formula & system & functional & Nb-N Wiberg bond order (bond to the leaving group) & intrinsic atomic orbital charge on the central Nb [e] & intrinsic atomic orbital charge on the leaving N [e] \\
\hline
transition state in the aqueous cleavage of the Nb-N bond of NbO(OH)2-NHNbO(OH)2 (a cluster model of the oxidised surface of a nitride of Nb) by OH⁻ & 3 further explicit waters, etchant at 1 mol/L, hydrolysis; at this point: Nb-N breaks & ωB97M-V/SMD//B3LYP-D4 & 0.17 & 1.77 & -0.94 \\